compound  space group  system  theory  remark  result
Br4Cd3Cl2  P-1  -  PET-OMat-S+D3(BJ) (machine-learned potential)  -  bulk elastic modulus 19 GPa
AlInTe2  P-6m2  -  r2SCAN+D3(BJ)  -  computed band gap E_g 1.0 eV
HfN2Zr  P-6m2  (11-20)-oriented surface, 4.7 Å thick  optB88-vdW  doubtful: it includes the strain energy of another functional's geometry  surface energy γ 2.8 J/m2
B2 CoFe  Pm-3m  (110) surface, 7.9 Å film  r2SCAN  doubtful: it includes the strain energy of another functional's geometry  surface energy γ 2.7 J/m2